First-principles data

| Crystal | Case | Theory | Remark | Segregation energy from its most stable site in bulk Mo (negative if bound) (most stable site) [eV] |
|---|---|---|---|---|
| C at the Σ13 (431)[-111] symmetric tilt grain boundary in bcc Mo | 0.99 solute atoms per nm² | GGA-PBEsol | the same calculation in r2SCAN missed its lab check | -1.77 |